DFT results

According to DFT (LDA), CsRbTeF<sub>6</sub> [P3, #143] ((0001) plane strained biaxially by +1%, remaining dimensions unchanged) has a strain-induced change in total energy of 0.878 meV atom⁻¹ and a mean in-plane stress σ<sub>∥</sub> (positive = tensile) of 0.717 GPa. According to PET-OMAD-S (machine-learned potential), rutile iridium dioxide (+2% uniaxial deformation along [100], cell otherwise fixed) has a strain-induced change in total energy of 4.133 meV atom⁻¹ and a σ<sub>uniaxial</sub> (tensile > 0) of 6.240 GPa. At the PET-OMat-S (machine-learned potential) level, FeSi-type manganese silicide ((001) plane strained biaxially by +2.25%, remaining dimensions unchanged) shows a strain-induced change in total energy of 13.36 meV atom⁻¹ and a mean in-plane stress σ<sub>∥</sub> (positive = tensile) of 7.826 GPa. At the MACE-MPA-0 (machine-learned potential) level, Cu<sub>3</sub>AsS<sub>4</sub> [Pmn2<sub>1</sub>, #31] ((100) in-plane biaxial strain of +0.5%) shows a strain-induced change in total energy of 0.324 meV atom⁻¹ and a mean in-plane stress σ<sub>∥</sub> (positive = tensile) of 0.561 GPa. According to PET-OMAD-S+D3(BJ) (machine-learned potential), rocksalt barium monoxide [Fm-3m, #225] ((110) in-plane biaxial strain of +1%) has a strain-induced change in total energy of 1.730 meV atom⁻¹ and a mean in-plane stress σ<sub>∥</sub> (positive = tensile) of 1.351 GPa. At the DFT-r2SCAN level, wurtzite ZnSe [P63mc] (+2% biaxial strain in the (11-20) plane) shows a strain-induced change in total energy of 6.642 meV atom⁻¹ and a mean in-plane stress σ<sub>∥</sub> (positive = tensile) of 2.403 GPa. According to mBEEF, TiSi<sub>3</sub>C<sub>4</sub> [Amm2, #38] ((001) in-plane biaxial strain of -2%) has a strain-induced change in total energy of 10.41 meV atom⁻¹ and a mean in-plane stress σ<sub>∥</sub> (positive = tensile) of -7.772 GPa. At the DFT-r2SCAN level, CsPb<sub>2</sub>F<sub>5</sub> [I4/mmm, #139] (uniaxial [100] strain of +1.6%) shows a strain-induced change in total energy of 1.131 meV atom⁻¹ and a σ<sub>uniaxial</sub> (tensile > 0) of 1.177 GPa. At the PET-OMat-S (machine-learned potential) level, NbO [Pm-3m] (-0.5% uniaxial strain along [111]) shows a strain-induced change in total energy of 0.250 meV atom⁻¹ and a σ<sub>uniaxial</sub> (tensile > 0) of -1.283 GPa. At the DFT-r2SCAN level, CaCu2SiS4 [I-42m] (-0.8% uniaxial strain along [100]) shows a strain-induced change in total energy of 0.186 meV atom⁻¹ and a σ<sub>uniaxial</sub> (tensile > 0) of -0.374 GPa. At the N12 level, ordered Mg<sub>0.2</sub>Hg<sub>0.8</sub>S<sub>0.2</sub>Te<sub>0.8</sub> [I-4m2, #119] ((001) in-plane biaxial strain of +1.5%) shows a strain-induced change in total energy of 1.676 meV atom⁻¹ and a mean in-plane stress σ<sub>∥</sub> (positive = tensile) of 0.566 GPa. At the PET-OMAD-S+D3(BJ) (machine-learned potential) level, Sn<sub>3</sub>S<sub>2</sub>Se<sub>4</sub> [P-3m1, #164] ((0001) in-plane biaxial strain of +4.5%) (remark: doubtful: it relaxed to a cell whose proportions differ from the given one's by over 8%) shows a strain-induced change in total energy of 24.27 meV atom⁻¹ and a mean in-plane stress σ<sub>∥</sub> (positive = tensile) of 3.532 GPa. According to PET-MAD-S 1.6 (machine-learned potential), Mo<sub>2</sub>P<sub>3</sub> [P-6m2, #187] ((0001) plane strained biaxially by +2.25%, remaining dimensions unchanged) has a strain-induced change in total energy of 16.18 meV atom⁻¹ and a mean in-plane stress σ<sub>∥</sub> (positive = tensile) of 7.254 GPa. At the DFT-PBEsol level, SiN2 [Pa-3] (+0.5% uniaxial strain along [110]) shows a strain-induced change in total energy of 0.448 meV atom⁻¹ and a σ<sub>uniaxial</sub> (tensile > 0) of 3.916 GPa. According to r²SCAN+D3(BJ), TiNBr (titanium nitride bromide) [R-3m, #166] (uniaxial [11-20] strain of -1%) has a strain-induced change in total energy of 0.734 meV atom⁻¹ and a σ<sub>uniaxial</sub> (tensile > 0) of -1.466 GPa. At the MACE-MPA-0 (machine-learned potential) level, ordered Sr<sub>0.2</sub>Ca<sub>0.8</sub>O [C2/m, #12] ((001) in-plane biaxial strain of +0.8%) shows a strain-induced change in total energy of 1.280 meV atom⁻¹ and a mean in-plane stress σ<sub>∥</sub> (positive = tensile) of 1.697 GPa. At the optB88-vdW level, Hg2Zn3S2Te3 [R3m] (+4.5% shear strain between [1-100] and [11-20]) shows a strain-induced change in total energy of 2.951 meV atom⁻¹ and a shearing stress of 0.824 GPa. According to DFT-PBEsol, chalcostibite CuSbS2 [Pnma] (-1% uniaxial strain along [001]) has a strain-induced change in total energy of 0.449 meV atom⁻¹ and a σ<sub>uniaxial</sub> (tensile > 0) of -0.725 GPa. At the r²SCAN+D3(BJ)-ATM+SOC level, inverse perovskite Ti<sub>3</sub>InN ((001) in-plane biaxial strain of +1%) shows a strain-induced change in total energy of -1.104 meV atom⁻¹ and a mean in-plane stress σ<sub>∥</sub> (positive = tensile) of 0.001 GPa. According to PET-OMat-S (machine-learned potential), Al<sub>5</sub>InAs<sub>6</sub> [P-31m, #162] (uniaxial [1-100] strain of -2%) has a strain-induced change in total energy of 1.848 meV atom⁻¹ and a σ<sub>uniaxial</sub> (tensile > 0) of -1.487 GPa. At the DFT-PBEsol level, CsAcTeSe [R3m, #160] (uniaxial [11-20] strain of -0.5%) shows a strain-induced change in total energy of 0.118 meV atom⁻¹ and a σ<sub>uniaxial</sub> (tensile > 0) of -0.185 GPa. At the DFT-r2SCAN level, In5P3AsSb [Cm] (+0.75% biaxial strain in the (001) plane) shows a strain-induced change in total energy of 0.965 meV atom⁻¹ and a mean in-plane stress σ<sub>∥</sub> (positive = tensile) of 0.731 GPa. According to PET-OMat-S (machine-learned potential), CoInSi [P21/m] (+2% biaxial strain in the (010) plane) has a strain-induced change in total energy of 7.773 meV atom⁻¹ and a mean in-plane stress σ<sub>∥</sub> (positive = tensile) of 3.702 GPa. According to PET-OMAD-S (machine-learned potential), HfSnO<sub>4</sub> [I-4m2, #119] ((110) in-plane biaxial strain of +1.6%) has a strain-induced change in total energy of 3.881 meV atom⁻¹ and a mean in-plane stress σ<sub>∥</sub> (positive = tensile) of 2.772 GPa. At the MACE-MPA-0 (machine-learned potential) level, strontium pyroantimonate weberite ((001) in-plane biaxial strain of -2.4%) shows a strain-induced change in total energy of 14.97 meV atom⁻¹ and a mean in-plane stress σ<sub>∥</sub> (positive = tensile) of -7.373 GPa. At the PET-MAD-S 1.6 (machine-learned potential) level, FrCsAt2 [P4/mmm] (+1.6% biaxial strain in the (001) plane) shows a strain-induced change in total energy of 1.428 meV atom⁻¹ and a mean in-plane stress σ<sub>∥</sub> (positive = tensile) of 0.242 GPa. According to DFT-r2SCAN, SiC (carborundum) [P4<sub>2</sub>/mnm, #136] ((001) plane strained biaxially by +1.6%, remaining dimensions unchanged) has a strain-induced change in total energy of 8.555 meV atom⁻¹ and a mean in-plane stress σ<sub>∥</sub> (positive = tensile) of 7.849 GPa. At the DFT-PBEsol level, ordered Mg<sub>0.25</sub>Cd<sub>0.75</sub>S [P-43m, #215] ((001) in-plane biaxial strain of -0.8%) shows a strain-induced change in total energy of 0.471 meV atom⁻¹ and a mean in-plane stress σ<sub>∥</sub> (positive = tensile) of -0.394 GPa. At the PET-OMat-S (machine-learned potential) level, Zn2Si2PAs3 [C2] (+1% biaxial strain in the (001) plane) shows a strain-induced change in total energy of 1.879 meV atom⁻¹ and a mean in-plane stress σ<sub>∥</sub> (positive = tensile) of 1.385 GPa. At the PET-MAD-S 1.6+D3(BJ) (machine-learned potential) level, SrIn<sub>2</sub>O<sub>4</sub> (strontium indium oxide) [Pnma, #62] ((001) in-plane biaxial strain of -1.6%) shows a strain-induced change in total energy of 5.570 meV atom⁻¹ and a mean in-plane stress σ<sub>∥</sub> (positive = tensile) of -4.347 GPa. According to PET-OMat-S (machine-learned potential), ScZrRuPt [F-43m, #216] ((001) in-plane biaxial strain of +1%) has a strain-induced change in total energy of 0.340 meV atom⁻¹ and a mean in-plane stress σ<sub>∥</sub> (positive = tensile) of 0.432 GPa. At the PET-MAD-S 1.6+D3(BJ) (machine-learned potential) level, LaFClI [R3m, #160] ((0001) in-plane biaxial strain of -1.5%) shows a strain-induced change in total energy of 5.041 meV atom⁻¹ and a mean in-plane stress σ<sub>∥</sub> (positive = tensile) of -2.030 GPa.